First-principles data

Formula  Case  Theory  Remark  Result
amorphous In-Ga-Zn oxide (In:Ga:Zn = 1:4:1)  Ga atom (bonded to 5 O; 3.14 Å from the defect) at interstitial H (charge -1; as H on metal; nearest metals Zn at 1.8 Å, In at 1.9 Å, Ga at 2.9 Å, Zn at 2.9 Å and In at 3.1 Å)  LAK on r²SCAN geometries  such values missed their lab check; a learned potential made the glass; usually not the lowest form at this charge  C_Q(⁷¹Ga) 13.0 MHz
amorphous In-Ga oxide (In:Ga = 1:2)  Ga atom (bonded to 5 O at 1.87 to 2.14 Å), defect-free, quenched sample 7  r²SCAN  such values missed their lab check; a learned potential made the glass  C_Q(⁷¹Ga) 16.9 MHz; quadrupole asymmetry parameter η 0.84